Compound; Symmetry; Functional; Result
AgHg2AuO4; P-1; PBEsol, harmonic; "lowest non-acoustic phonon frequency at Γ using the PBEsol functional (negative values denote imaginary modes) 46 cm-1; ω_max(Γ) (PBEsol, no NAC) 595 cm-1; minimum phonon wavenumber over wave vectors that double the unit cell (DFT-PBEsol, negative when imaginary) 26 cm-1; PBEsol frequency of the most unstable phonon mode (negative, or 0 if no mode is unstable) 0 cm-1; maximum phonon frequency (PBEsol) 634 cm-1; average phonon wavenumber in GGA-PBEsol 255 cm-1"
CuCoO2(OH)2; Pm; r2SCAN+rVV10; calculated smallest direct gap 0.66 eV